DFT results

formula & system & theory & remark & V_Mo formation energy [eV] \\
\hline
Mo self-diffusion along the coincidence interface of Mo(110) with Ti(0001) & matched at 15:14 surface cells, rotated by 0.4°, Ti strained by 1.4% and -0.6% & PBEsol & the same calculation in r2SCAN missed its lab check; an idealized interface; metastable, as the host can rebuild around the defect & 2.69 \\